Within PBE0-D3(BJ), the gas-phase reaction Co(mmp)2 → Co(mmp) + mmp (mmp: 1-methoxy-2-methyl-2-propoxo) (remark: a ground state's spin is unsure) is found to have a shortest Co-O distance to the leaving ligand in the reactant of 1.847 Å, a longest Co-O distance to the leaving ligand in the reactant of 2.119 Å, a total Wiberg-Mayer bond order to the leaving ligand of 0.65, a Bader charge on the leaving ligand in the reactant of -0.66 e and an electronic dissociation energy to unrelaxed fragments of 473 kJ/mol.